Calculated properties

| formula | space group | system | functional | remark | formation energy [eV/atom] |
|---|---|---|---|---|---|
| Bi2SbS2 | No. 12 | - | BLYP | doubtful: it includes the strain energy of another functional's geometry | -0.1 |
| ScHfNO2 | No. 24 | - | PBEsol | - | -2.9 |
| CsScS2 | No. 194 | - | PBEsol | - | -1.8 |
| Cd2TeCl2 | No. 164 | - | r2SCAN+rVV10 | - | -0.9 |
| Ga3Al3N4Sb2 | No. 156 | - | HSE06 | doubtful: it includes the strain energy of another functional's geometry | -0.6 |
| Sc2GeO4 | Fd-3m | - | LDA | doubtful: it includes the strain energy of another functional's geometry | -3.0 |
| InB2As3 | No. 176 | - | HSE06 | doubtful: it includes the strain energy of another functional's geometry | 0.4 |
| Ca3SiO | No. 74 | - | r²SCAN | - | -1.6 |
| MgV5O12 | No. 5 | - | PBEsol | - | -2.4 |
| KTlBr2 | R-3m | - | RPA@r2SCAN | - | -1.6 |
| Nb2MoRu | No. 225 | - | HSE06 | - | -0.4 |
| Ag3AuSb4Te4 | No. 2 | P-1 order with 50% unlike pairs | mBEEF | doubtful: it includes the strain energy of another functional's geometry | 0.0 |